Simulation summary

DFT-PBE predicts that Na substituting for Hf (site 2 of 2) in Hf₃NbN₄ (C2/m, No. 12) (8.33% Na doping) has a near-Fermi-level density of states (DOS, window half-width ≈ 0.4 eV) of 0.285 states/eV per atom.